r2SCAN gives Ca4Cu2Au5 [P2/m] a formation energy from the elements of -0.61 eV/atom.

r2SCAN gives hexagonal Zr₃Ni₂IrZn₃ [P6̄2m] a density of states at the Fermi level with spin-orbit coupling of 0.63 per eV per atom and a cohesive energy including spin-orbit coupling of 4.57 eV/atom.

r2SCAN predicts that tetragonal NiRhAl₂ [P4/mmm] has a ρλ along the worst axis of 11.7 ×10⁻¹⁶ Ω m².

r2SCAN gives tetragonal Co₄Ni₁₅Ir [P4/mmm] a partial DOS of Co 3d states at EF per eV and Co atom of 1.07, a partial DOS of Ni 3d states at EF per eV and Ni atom of 0.94 and a partial DOS of Ir 5d states at EF per eV and Ir atom of 0.91.

r2SCAN predicts that orthorhombic Pt₂AgIn [Cmmm] has a formation energy from the elements of -0.32 eV/atom.

r2SCAN predicts that V4Ni2P3 [Amm2] has a ρλ along the worst axis of 55.9 ×10⁻¹⁶ Ω m².

r2SCAN gives Th2Fe17 [R-3m] a calculated band gap including spin-orbit coupling of 0.00 eV.

r2SCAN predicts that monoclinic Ag₃Au₄Zn₂ [C2/m] has a color coordinate L* of 93, a CIE a* of -3, a b* coordinate in CIELAB colour space of 19 and a C*ab of 19.

r2SCAN predicts that hexagonal HfFeGe [P6̄2m] has an electric field gradient Vzz at Hf of -3.81 ×10²¹ V/m², a (Vxx − Vyy)/Vzz at the Hf site of 0.39, a magnitude of the Hf quadrupole coupling constant of 311 MHz, a frequency of the uppermost Hf NQR line of 65.5 MHz, an electric field gradient Vzz at Fe of -2.47 ×10²¹ V/m² and a (Vxx − Vyy)/Vzz at the Fe site of 0.10.

r2SCAN gives CaNiGe [P21/c] a color coordinate L* of 77, a CIE a* of 3, a b* coordinate in CIELAB colour space of 3 and a C*ab of 4.

r2SCAN predicts that tetragonal Ti₄Ru₅Al [P4/mmm] has a Ti 3d PDOS per atom integrated over occupied states of 2.7, an occupied Ti 3d band centre relative to EF of -2.48 eV, a Ru 4d PDOS per atom integrated over occupied states of 7.4, an occupied Ru 4d band centre relative to EF of -2.63 eV, an Al 3p PDOS per atom integrated over occupied states of 2.1 and an occupied Al 3p band centre relative to EF of -3.57 eV.

r2SCAN predicts that monoclinic CsTlBeF₄ [P2₁/m] has an average Bader charge of Cs of 0.93 e, an average Bader charge of Tl of 0.86 e, an average Bader charge of Be of 1.78 e and an average Bader charge of F of -0.89 e.

r²SCAN+U predicts that tetragonal SrEuNiO₂Br₂ [I4mm] has a net spin moment of 0.00 Bohr magnetons per atom.

r²SCAN+U shifted to the HSE06 gap predicts that orthorhombic Fe₅Ge₃O₁₂ [Fdd2] has a calculated onset–gap separation (E_onset − E_gap) of 0.08 eV, a lowest photon energy with direct absorption coefficient α_dir ≥ 10 μm⁻¹ of 1.75 eV, a direct optical absorption coefficient α at λ = 589 nm of 0.00 per μm and a maximum theoretical PV efficiency for a 0.5-micrometer-thick absorber (direct absorption only) of 15.6 %.

r²SCAN+rVV10 gives monoclinic Cd(NH₃)₂Br₂ [C2/m] an effective electron mass at 10° to the ab-plane normal of 0.32 m₀, a me* along b of 0.33 m₀ and an effective mass of electrons at an angle of 10° to the crystallographic a axis of 0.37 m₀.

r²SCAN+rVV10 predicts that monoclinic C₁₆H₁₆N₆O₈ [C2] has a CBM effective mass of 2.00 m₀.

r2SCAN predicts that tetragonal SmIr₄B₄ [P4₂/n] has an imaginary part of the interband dielectric function at 3 eV of 14 and an imaginary part of the interband dielectric function at 5 eV of 10.

r2SCAN predicts that cubic Mg₃Ni₂Al [Fd3̄m] has a color coordinate L* of 86, a CIE a* of -4, a b* coordinate in CIELAB colour space of 9 and a C*ab of 9.

r2SCAN predicts that monoclinic Ag₆In₂Al [C2/c] has a magnitude of the Al quadrupole coupling constant of 4.04 MHz and a frequency of the uppermost Al NQR line of 1.11 MHz.

r2SCAN gives tetragonal LaNiAuGa₂ [P4/nmm] an intraband plasma frequency of 4.36 eV, an rms electron group velocity at EF of 4.90 ×10⁵ m/s, a ρ0λ product of 13.2 ×10⁻¹⁶ Ω m², a lowest Drude plasma frequency of 2.77 eV, an ωp,max of 4.97 eV and a figure of merit ρλ along the optimal transport axis of 10.2 ×10⁻¹⁶ Ω m².

r²SCAN+rVV10 shifted to the HSE06 gap gives triclinic C₁₁H₁₁F₃N₂O₄S [P1̄] a n∞ of 1.69, an electronic part of the relative permittivity (εel) of 2.87, an optical constant n at 589 nm of 1.75, a Δn (long-wavelength limit) of 0.418, a birefringence at 589 nm of 0.509 and a V-number of 16.

r2SCAN gives monoclinic Ti₂Pd₂Zn₃ [C2/m] a ρλ along the worst axis of 29.3 ×10⁻¹⁶ Ω m².

r2SCAN predicts that monoclinic IrSn₃S [C2/c] has an Ir 5d PDOS per atom integrated over occupied states of 8.1, an iridium 5d band centre (filled states only, valence band top at zero) of -3.33 eV, a Sn 5s PDOS per atom integrated over occupied states of 1.6, a tin 5s band centre (filled states only, valence band top at zero) of -7.40 eV, a Sn 5p PDOS per atom integrated over occupied states of 2.3 and a tin 5p band centre (filled states only, valence band top at zero) of -3.71 eV.

r²SCAN+rVV10 predicts that rhombohedral BiMnSe₂ [R3̄m] has a Bi 6s PDOS per atom integrated over occupied states of 2.0, an occupied Bi 6s band centre relative to EF of -10.82 eV, a Bi 6p PDOS per atom integrated over occupied states of 2.8, an occupied Bi 6p band centre relative to EF of -2.78 eV, a Mn 3d PDOS per atom integrated over occupied states of 5.3 and an occupied Mn 3d band centre relative to EF of -3.64 eV.

r2SCAN predicts that Ba2RhPtGa6 [R-3m] has a λ at the reflectance dip of 630 nm and a dip reflectivity R_dip of 53 %.

r2SCAN predicts that orthorhombic ScIrZn [Cmcm] has an imaginary part of the interband dielectric function at 0.5 eV of 85, an imaginary part of the interband dielectric function at 0.75 eV of 54, an imaginary part of the interband dielectric function at 1 eV of 28, an imaginary part of the interband dielectric function at 1.25 eV of 19, an imaginary part of the interband dielectric function at 1.5 eV of 18 and an imaginary part of the interband dielectric function at 2 eV of 15.

r2SCAN gives hexagonal Zr₅Ga₄ [P6₃/mcm] a partial DOS of Zr 4d states at EF per eV and Zr atom of 1.13, a partial DOS of Ga 4s states at EF per eV and Ga atom of 0.017 and a partial DOS of Ga 4p states at EF per eV and Ga atom of 0.41.

r2SCAN predicts that orthorhombic Ba₃Ag₃In₈ [Immm] has a reflectance (λ = 450 nm) of 65 %, a reflectance (λ = 550 nm) of 57 %, a reflectance (λ = 633 nm) of 61 % and a reflectance (λ = 650 nm) of 61 %.

r2SCAN predicts that orthorhombic V₃Rh [Cmcm] has a partial DOS of V 3d states at EF per eV and V atom of 0.60 and a partial DOS of Rh 4d states at EF per eV and Rh atom of 0.36.

HSE06 predicts that Ca2MnAlS5 [Cmc21] has a calculated Eg of 0.71 eV.

r2SCAN gives La2Cu7Al [P-4m2] a reflectance (λ = 450 nm) of 54 %, a reflectance (λ = 550 nm) of 60 %, a reflectance (λ = 633 nm) of 66 % and a reflectance (λ = 650 nm) of 68 %.

r2SCAN predicts that orthorhombic V₆ZnAl [Amm2] has a largest on-site spin moment (sphere-integrated) of 1.59 Bohr magnetons and a min E(other magnetic orders) − min E(altermagnetic orders) of -85 meV per magnetic atom.